| formula | space group | system | method | remark | result |
|---|---|---|---|---|---|
| ordered AlAs0.75Sb0.25 | Cm | sulfur-on-arsenic substitution (site 3 of 4), 1 in 12 | hybrid DFT (HSE06) | - | calculated largest energy gap near the Fermi level 1.187 eV; calculated E_LUMO − E_HOMO 0.000 eV |
| Ge4Bi3InTe10 | Pm | neutral tellurium vacancy (site 5 of 10), 36-atom cell, from the pure elements | DFT (LDA) | doubtful: it includes the strain energy of another functional's geometry | E_f 1.61 eV |
| In2Al2PSb3 | Cm | (010) surface, 6.6 Å film | BEEF-vdW | - | calculated E_gap 0.41 eV |
| Al2FeMn | - | (110) thin film, about 8 Å thick, with Co for the outermost Fe | DFT (PBEsol) | - | average DOS within approximately ±0.2 eV of the Fermi level 0.771 states/eV per atom; spin polarisation of the electronic states near the Fermi level -46.61 %; largest local magnetic moment (spin contribution) 2.932 Bohr magnetons |
| ZrRuAl | P31m | neutral Al vacancy, 27-atom cell, from the pure elements | rev-vdW-DF2 | doubtful: it includes the strain energy of another functional's geometry | E_f 2.75 eV |
| Sc3SeS2 (001) surface | Immm | 5.6 Å film | hybrid DFT (HSE06) | - | average DOS within approximately ±0.2 eV of the Fermi level 0.628 states/eV per atom |
| PdNi3N | Cm | neutral Ni vacancy (site 2 of 4), 30-atom cell, from the pure elements | optPBE-vdW | doubtful: it includes the strain energy of another functional's geometry | E_f 1.16 eV |
| BZrN2Cl | I-4m2 | (100) surface, 3.9 Å film | DFT (PBEsol) | - | surface energy γ 0.44 J/m^2 |
| Ni2V3 (110) surface | I4/mmm | 3.5 Å film | MACE-MPA-0 (machine-learned potential) | - | surface energy γ 2.38 J/m^2 |
| Ca2AuGa | Amm2 | - | DFT (r2SCAN) | - | average DOS within approximately ±0.2 eV of the Fermi level 0.770 states/eV per atom; mean carrier speed at the Fermi energy 4.436 10⁵ m/s |
| BaGa4O7 | Pmn21 | Al substituting for Ga (site 1 of 2), 1 in 16 | r2SCAN+rVV10 | - | substitutional energy -3.01 eV |
| ordered In0.5Al0.5P0.375As0.625 | Cm | neutral arsenic antisite on the phosphorus site (next to 3 Al and 1 In), 32-atom cell, from the pure elements | vdW-DF2 | doubtful: it includes the strain energy of another functional's geometry | E_f 0.46 eV |
| Co3Cr (0001) surface | P6_3/mmc | 3.9 Å film | LDA+SOC | doubtful | magnetization M 0.46 μB per atom |
| TlAu3O6 | C2/m | Pb substituting for Au (site 2 of 2), 1 in 9 | WC | - | total magnetization of the cell 0.974 Bohr magnetons; largest local magnetic moment (spin contribution) 0.132 Bohr magnetons |
| Rh3Cr | P6_3/mmc | - | DFT (PBEsol) | - | ΔE_f -0.13 eV/atom |
| CoTi (100) surface | Pnma | 7.8 Å film | r2SCAN+rVV10 | - | surface energy γ 2.75 J/m^2 |
| FePd3 | R-3m | (11-20) surface, 8.2 Å film | r2SCAN+rVV10 | - | average DOS within approximately ±0.2 eV of the Fermi level 0.750 states/eV per atom; spin polarisation of the electronic states near the Fermi level -52.09 %; largest local magnetic moment (spin contribution) 3.418 Bohr magnetons |
| PdIrSi2 (010) surface | P2_1/m | 5.3 Å film | mBEEF | - | average DOS within approximately ±0.2 eV of the Fermi level 0.351 states/eV per atom |
| Cu5Co3Ru2 | P-6m2 | silver-on-copper substitution (site 1 of 3), 20% Ag | TM | - | average DOS within approximately ±0.4 eV of the Fermi level 0.743 states/eV per atom; spin polarisation of the electronic states near the Fermi level -11.25 %; total magnetization of the cell 4.272 Bohr magnetons; largest local magnetic moment (spin contribution) 1.536 Bohr magnetons |
| Mg2IrZn2 | C2/c | (001) surface, 6.6 Å film | BLYP | doubtful | average DOS within approximately ±0.2 eV of the Fermi level 0.337 states/eV per atom |
| Mn2Te3 | P63/mcm | (10-11) surface, 6.1 Å film | DFT (r2SCAN) | doubtful: it includes the strain energy of another functional's geometry | surface energy γ 0.28 J/m^2 |
| Ta2CuO6 (100) surface | P-1 | 3.6 Å film | DFT (PBEsol) | not the ground state | surface energy γ 0.69 J/m^2 |
| BiGa4Sb3 | P-43m | - | DFT (LDA) | - | V/N 28.9 Å³/atom |
| V2CS (11-20) surface | R-3m | 9.1 Å film | DFT (LDA) | - | average DOS within approximately ±0.2 eV of the Fermi level 0.862 states/eV per atom |